Computed values

a bilayer of SnSSe (Se-Sn-S from the bottom) on PtSe2 midway between AbC AbC and AbC BcA stacking, sites lettered from the bottom, anions in capitals, strained to a common lattice / HSE06-D3(BJ) on r²SCAN+rVV10 geometries (remark: not checked against measurements; sensitive to the layer spacing, which this method didn't relax) / bilayer energy minus that of the AbC AbC stacking sequence 31.91 meV per unit cell